DFT results

D019 Ir3W, Mg-on-Ir substitution, 1/18 substitution by DFT (PBEsol) → density of states within about 0.4 eV of the Fermi level 0.566 states/eV per atom
AlIn2BSb4 (P1) by N12 → density of states within about 0.4 eV of the Fermi level 0.099 states/eV per atom
Ni7PdGe4 (Pm) by DFT (PBEsol) → density of states within about 0.4 eV of the Fermi level 0.466 states/eV per atom
Ti4Hf4C5 (R3m), Cl-on-C substitution (site 3 of 3), 1/10 substitution by r2SCAN meta-GGA → density of states within about 0.4 eV of the Fermi level 0.412 states/eV per atom
Y3CuO (Cmcm) by r2SCAN+rVV10 → density of states within about 0.4 eV of the Fermi level 0.731 states/eV per atom
AlB2-type zirconium boride (P6/mmm), La-on-Zr substitution, 1/8 substitution by OFR2 → density of states within about 0.4 eV of the Fermi level 0.125 states/eV per atom
A15 AuTa3 (Pm-3n), As-on-Au substitution, 1/8 substitution by rMGGAC → density of states within about 0.4 eV of the Fermi level 0.954 states/eV per atom
FePt2 (I41/amd) by HISS → density of states within about 0.4 eV of the Fermi level 0.331 states/eV per atom, spin polarisation near the Fermi level -2.48 %, largest spin moment on one atom 3.513 μB